Computed values

formula & symmetry & method & largest ω$_{LO}$ among the polar modes [cm^-1] \\
\hline
gamma-Y2Si2O7 & P21/c & r2SCAN & 1151 \\
Hf$_2$ZrPt$_4$Sb$_4$ & I$\bar{4}$2m, #121 & r2SCAN & 224 \\
WOI3 & P42/mnm & r²SCAN+U+rVV10 and HSE06 & 696 \\
KRe$_2$O$_4$F$_7$ & P2/c, #13 & r²SCAN and r²SCAN+rVV10 & 1070 \\
BaYSe$_2$F & P4/mmm, #123 & r²SCAN and r²SCAN+rVV10 & 492 \\
AgScV$_2$O$_7$ & C2, #5 & r2SCAN & 971 \\
U(PO4)Cl & Cmcm & r²SCAN+U and HSE06 & 1215 \\
CuCo4InSe8 & F-43m & r2SCAN & 294 \\